Computed values

At the r2SCAN+rVV10 level, a surface Mo atom (bonded to 10 Mo, and to C of the adsorbate; level with the adsorbate-free surface's top heavy atom; one of 2 alike) beside intact adsorbed RuCp2 on pristine Mo(110) (coverage = 0.89/nm2) (remark: partly dissociated, with a bond stretched by over 18%) shows a shortest bond length Mo-Mo of 2.67 Å, a longest bond length Mo-Mo of 3.14 Å and a bond length Mo-C (to the adsorbate) of 2.66 Å.